Simulation summary

[rev-vdW-DF2 + harmonic transition-state theory] P diffusion toward the bulk at the Al-terminated Al3Ti(110) surface, 1.4 × 10¹⁴ P atoms/cm², from the preferred adsorption site to the preferred site up to 2.15 Å below the surface (remark: not checked against measurements; the saddle leads to a state with a displaced host atom): lg(k/s⁻¹) at 200 °C = -7.4, lg(k/s⁻¹) at 300 °C = -3.9, lg(k/s⁻¹) at 400 °C = -1.4
[ωB97X-D3(BJ)] saddle point for the gas-phase TiCl3F + HF → TiCl2F2 + HCl protonolysis reaction, singlet PES: forming H–Cl bond length = 1.52 Å, Mayer bond order (MBO) of the H–Cl bond being formed = 0.51
[GGA-PBEsol] SnS-type Janus monolayer Si2SSe having Si–S atoms on the top face and Si–Se atoms on the bottom face, uniform switching path, fixed lattice constants (remark: not checked against measurements; the gap closes away from the polar form, so it's sensitive to the k-mesh): switching barrier E_b = 351.08 meV per 4-atom cell
[rev-vdW-DF2] single O atom on NiSi(111) (Ni/Si termination) with 8.6 preadsorbed CO per nm², surface cell area 1.16 nm² (remark: the surface itself rearranges; the layer rearranges into a higher form than its reference, and a lower one may exist): closest O(ads)–Si(surf) contact = 1.68 Å